DD-RSH-CAM gives interstitial N in Al4Sb3As (space group P-43m) (an ordered alloy) a d$_{NN}$(N–Al) at q = +1 of 1.84 angstrom, a d$_{NN}$(N–Al) at q = 0 of 1.82 angstrom, a d$_{NN}$(N–Al) at q = -1 of 1.79 angstrom and a d$_{NN}$(N–Al) at q = -3 of 1.90 angstrom.